crystal & symmetry & system & theory & isotropic average of the electron mobility at T = 300 K [cm2/V·s] & directionally averaged electron mobility in the plane of the applied strain at T = 300 K [cm2/V·s] & μe,⊥(300 K) along the strain-plane normal [cm2/V·s] & hole mobility at 300 K averaged over x, y and z [cm2/V·s] & 300 K average hole mobility in the plane of the applied strain [cm2/V·s] & mobility of holes along the normal to the strained plane at T = 300 K [cm2/V·s] & lab value \\
\hline
zincblende gallium phosphide & F-43m & (001)-plane biaxial strain: -2.4% & PBEsol on HSE06 bands with spin–orbit coupling & 388.1 & 316.7 & 531.0 & 434.7 & 445.3 & 413.6 & unstrained GaP (F-43m): hole mobility 150 cm²/(V s) (298 K); unstrained GaP (zincblende, F-43m): electron mobility 150 cm²/(V s) (300 K) \\